Computed values

Formula	Space group	Case	Theory	Remark	Result
adsorbate-free Ir(111)	-	surface Ir atom (bonded to 9 Ir, and to Cl and W of the adsorbate; 0.1 Å above the adsorbate-free surface's top heavy atom) beside reacted WOCl4 (split into Cl3OW (on Ir) and Cl (on Ir)), coverage 0.98 per nm²	r2SCAN ΔSCF on r2SCAN+rVV10 geometries	its lab check passed, but had no case like this; other products may be lower	core-level Ir 4f7/2 binding energy (from the Fermi level, calibrated to one measured line) 60.52 eV; core-level Ir 4f7/2 binding-energy shift (relative to the substrate's own line) -0.29 eV; initial-state part of the Ir 4f7/2 shift (relative to the substrate's own line) -0.29 eV; final-state (screening) part of the Ir 4f7/2 shift (relative to the substrate's own line) 0.00 eV
I41/amd TiO₂ (anatase) as a freestanding (001) slab 6 cation layers thick	-	2×2 cell, with 8 H2O taken up on each face per 57 Å² cell	r2SCAN+rVV10	not checked against measurements; some molecules are loosely bound and turn easily; sensitive to the arrangement of H	magnitude of the difference between its faces' vacuum levels 0.00 eV; change in ionisation energy from the bare film (from the bulk band edge, mean of both faces) -0.80 eV
adlayer of acac on Ru/Si-terminated CsCl-type RuSi(110)	-	1.7 nm² cell, acac: acetylacetonate	rev-vdW-DF2	not checked against measurements	mean formation energy per adsorbate (4.1 per nm², against CH4(g), H2O(g) and H2(g)) 5.06 eV
a single Mo adatom on bare Si(100), with buckled dimers (p(2×2))	-	-	PBEsol	the same calculation in r2SCAN+rVV10 missed its lab check on metal adatoms; it lies within the top layers, so is no ordinary adatom	adsorption energy from the free atom (negative if bound) -5.660 eV
TiSi	Pnma	0.2 at.% excess Si	PBEsol + dilute-defect thermodynamics	the same calculation in r2SCAN missed its lab check on diffusion in compounds	effective activation energy at 300 °C of diffusion by the Si vacancy, formation plus migration (along a) 6.88 eV; effective activation energy at 300 °C of diffusion by the Ti vacancy, formation plus migration (along a) 4.26 eV; effective activation energy at 300 °C of diffusion by the divacancy, formation plus migration (along a) 5.74 eV; effective activation energy at 300 °C of diffusion by the Si interstitial, formation plus migration (along a) 3.16 eV
TiO₂ in its rutile form	-	(001) film strained 25% of the way to the lattice of WO2, space group I-4, the ideal rutile cell's axes a ≤ b, single domain at 0 K and fixed strain	PBEsol	the same calculation in r2SCAN+rVV10 missed its lab check; seems to include a switch that may be irreversible; undoped rutile TiO2 comes out much too soft	permittivity between fields of ±1 MV/cm (normal to the film) 510; polarization induced by 1 MV/cm (normal to the film) 44.99 μC/cm²; energy density stored at 1 MV/cm (normal to the film) 19.59 J/cm³
Cu3 cluster adsorbed on clean GaAs(110)	-	lowest form found, unreacted with the surface	rev-vdW-DF2	the same calculation in r2SCAN+rVV10 missed its lab check	binding energy per atom against isolated adatoms (positive if bound) 0.53 eV; energy per atom relative to the bulk metal 0.99 eV; binding energy per atom against free atoms (positive if bound) 2.61 eV
AlF₃ + HI → AlF₂I + HF (gas-phase protonolysis)	-	-	transition-state theory with Eckart tunneling on PW6B95-D3(BJ)//ωB97X-D3(BJ)	the same calculation in ωB97M-V missed its lab check on rates; overstated, as the saddle lies below the reactants	log10 of the rate constant in cm³ molecule⁻¹ s⁻¹ (100 °C, high-pressure limit) -13.8; log10 of the rate constant in cm³ molecule⁻¹ s⁻¹ (200 °C, high-pressure limit) -12.8; log10 of the rate constant in cm³ molecule⁻¹ s⁻¹ (300 °C, high-pressure limit) -12.4; log10 of the rate constant in cm³ molecule⁻¹ s⁻¹ (400 °C, high-pressure limit) -12.3